Computed values

| Formula | Space group | Method | Result |
|---|---|---|---|
| CsSrP | P4/nmm | SCAN | volume 38.9 Å³/atom |
| KNa$_2$As | Fm-3m | SevenNet-l3i5+D3(BJ) (machine-learned potential) | volume 24.0 Å³/atom |
| Y$_2$InSe | R-3m | r2SCAN+SOC | formation energy -1.32 eV/atom |
| Ti6GaAs2 | P-62m | AM05 | formation energy -0.75 eV/atom |